{"compound": "amorphous InGaZnO4", "system": "O atom (bonded to 2 In, 1 Ga and 1 Zn; 2.87 Å from the defect) at interstitial H (charge +1; as a hydroxyl; nearest metals Zn at 2.2 Å, In at 2.6 Å, Ga at 2.7 Å, In at 2.8 Å and Ga at 2.9 Å)", "method": "DFT (r2SCAN)", "remark": "such values missed their lab check; a learned potential made the glass", "NQCC C_Q for ¹⁷O [MHz]": -1.76, "EFG asymmetry parameter η": 0.52}